Computed values

crystal, space group, system, theory, result
Ta5Se2, "I4/mmm, No. 139", -, "Eliashberg theory (on r2SCAN's linear response, with PBEsol's spin-orbit correction)", "Sommerfeld coefficient γ in r2SCAN, with any correction for spin-orbit coupling 21.14 mJ/(mol K²); superconducting temperature by anisotropic Eliashberg theory in r2SCAN, with any correction for spin-orbit coupling 6.0 K; electron-phonon coupling λ 0.78; superconducting temperature by isotropic Eliashberg theory 4.5 K; spread of the superconducting gap over the Fermi surface in r2SCAN, with any correction for spin-orbit coupling 73 %; London penetration depth without defects in r2SCAN, with any correction for spin-orbit coupling 80 nm"
B1 indium arsenide, -, -, r2SCAN with the coupling to phonons, "Sommerfeld coefficient γ in r2SCAN, with any correction for spin-orbit coupling 5.62 mJ/(mol K²)"
sudburyite (PdSb), P63/mmc, -, "Eliashberg theory (on r2SCAN's linear response, with PBEsol's spin-orbit correction)", "Sommerfeld coefficient γ in r2SCAN, with any correction for spin-orbit coupling 3.16 mJ/(mol K²); superconducting temperature by anisotropic Eliashberg theory in r2SCAN, with any correction for spin-orbit coupling 1.3 K; electron-phonon coupling λ in r2SCAN, with any correction for spin-orbit coupling 0.55; superconducting temperature by isotropic Eliashberg theory in r2SCAN, with any correction for spin-orbit coupling 1.1 K; London penetration depth without defects in r2SCAN, with any correction for spin-orbit coupling 37 nm; coherence length without defects in r2SCAN, with any correction for spin-orbit coupling 734 nm"
Sc2ZrN3, P-3m1, spin-orbit: if heavy, r2SCAN with the coupling to phonons, "Sommerfeld coefficient γ in r2SCAN, with any correction for spin-orbit coupling 3.16 mJ/(mol K²)"